Formula; System; Theory; Remark; r(Si-H) at charge 0 [Å]; ν̃_harm(Si-H), charge state 0 [cm-1]; Anharmonic ν̃(Si–H) stretch, charge state 0 [cm-1]; Harmonic Si-D stretching-mode wavenumber in the 0 charge state [cm-1]; Anharmonic Si-deuterium stretching vibrational frequency in the 0 charge state [cm-1]
HfO2/SiO2 on Si(110); Si dangling bond (backed by three Si, a centre of the Pb family) with added H near the interface, 0.9 Å into the Si from interface 1, the upper (110) face of Si against SiO2; r2SCAN; "one site in one model; this method missed its lab check"; 1.465; 2350; 2294; 1691; 1662